Simulation summary

## α-cristobalite SiO2(101) with 4.9 single silanols per nm², C atom (in C8H23N4Ta; bonded to 2 H and N) of the adsorbed product of the step O-Ta(NMe2)4* + H → O-Ta(NMe2)3(NMeCH2)* + H2 (earlier: Ta(NMe2)5 binds at O-H and loses NMe2 as HNMe2), coverage 0.61 per nm²
r2SCAN on r2SCAN+rVV10 geometries results
remark: the product may have lower forms
Q_Bader of C (ground state): 0.44 e
final-state partial charge on C from Bader analysis, including the charge of the core hole: -0.65 e
local spin magnetic moment on C in the ground state: 0.30 μ_B
C local spin moment in the core-ionized state: 0.23 μ_B
number of electrons gained by the adsorbate on core-hole formation from Bader analysis, which overestimates the charge transfer: 0.12

## bare β-Si3N4(0001), C atom (bonded to O and W, and to N of the surface; one of 3 alike) of intact adsorbed W(CO)6, coverage 0.67 per nm²
r2SCAN on r2SCAN+rVV10 geometries results
remark: the surface is metastable, as it has a lower form
Q_Bader of C (ground state): 0.75 e

## bare (-111) surface of monoclinic ZrO2, C atom (bonded to 3 H and C; one of 4 alike) of intact adsorbed SiH2(NEt2)2, surface coverage 0.75 nm⁻²
r2SCAN on r2SCAN+rVV10 geometries results
Q_Bader of C (ground state): 0.00 e
final-state partial charge on C from Bader analysis, including the charge of the core hole: -1.11 e
number of electrons gained by the adsorbate on core-hole formation from Bader analysis, which overestimates the charge transfer: 0.10
range of initial-state C 1s core-level shifts among like atoms (max − min): 0.23 eV